r2SCAN-D4/SMD//B3LYP-D4 run on the aqueous cleavage of the Si-Ge bond of Si(GeH3)(OH)F-GeH3 (a cluster model of SiGe) by F⁻, 3 further explicit waters, etchant at 1 mol/L, associative path (remark: this method missed its lab check; the change with temperature is unreliable; ωB97M-V's barriers for Ge and SiGe are far above those from measured etch rates) finished: log10 of the Eyring rate constant per bond (s⁻¹) at 80 °C and 1 M etchant = 7.7
HSE run on rhombohedral perovskite AlLaO3, W on the Al site finished: nearest-neighbour W–O distance, charge state +3 = 1.89 angstrom, W off-site displacement, q = +3 = 0.00 angstrom, nearest-neighbour W–O distance, charge state +2 = 1.89 angstrom, W off-site displacement, q = +2 = 0.00 angstrom, nearest-neighbour W–O distance, charge state +1 = 1.97 angstrom, W off-site displacement, q = +1 = 0.00 angstrom
ωB97M-V/SMD//B3LYP-D4 run on Si-N cleavage reaction in the SiN_x wet etch by aqueous H3PO4 (model cluster Si(NHSiH3)(NH2)2-NH2), with 3 extra explicit water molecules and 1 M etchant, via an associative route (remark: this method missed its lab check) finished: ΔE_el for separated reactants → Int4 (adduct) = -144.2 kJ mol⁻¹, electronic energy change from the separated reactants to the fifth intermediate (an adduct) = -203.3 kJ mol⁻¹
r²SCAN run on GaN, Al–F defect pair (Al_Ga–F_N), in the q = 0 charge state (remark: such values missed their lab check) finished: defect-induced change in the 1s binding energy of one nitrogen atom 2.0 Å from the center of the defect (initial-state model, relative to the perfect crystal) = -0.36 eV, defect-induced change in the 1s binding energy of one nitrogen atom 2.2 Å from the center of the defect (initial-state model, relative to the perfect crystal) = -0.18 eV, defect-induced change in the 1s binding energy of one nitrogen atom 2.4 Å from the center of the defect (initial-state model, relative to the perfect crystal) = -0.06 eV, defect-induced change in the 1s binding energy of one nitrogen atom 3.2 Å from the center of the defect (initial-state model, relative to the perfect crystal) = 0.08 eV, initial-state ΔE_B(N 1s), defective minus perfect crystal, for a single atom 3.3 Å from the defect centre (lower signed value of 2 site types there) = 0.05 eV, N 1s BE(defective) − BE(pristine), initial state only, single atom, higher-valued of 2 kinds of site at 3.3 Å from the defect centre = 0.23 eV